Calculated properties

| crystal | system | theory | remark | quadrupole coupling C_Q of ²H [MHz] | field-gradient asymmetry η |
|---|---|---|---|---|---|
| InGaZnO4 (amorphous, low density, 5.53 g/cm³) | H atom (neighbours Ga at 1.72 Å (which has 3 O), Ga at 1.72 Å (3 O), In at 2.43 Å (4 O); nearest O at 2.64 and 2.73 Å) at an O vacancy holding one H (charge +1; as H on metal; the missing O was bonded to 1 In and 2 Ga; nearest metals Ga at 1.8 Å, Ga at 1.8 Å, In at 2.2 Å, Zn at 3.4 Å and In at 3.4 Å) | HSE06 on r2SCAN geometries | such values missed their lab check, which had only other elements; a learned potential made the glass | 0.079 | 0.33 |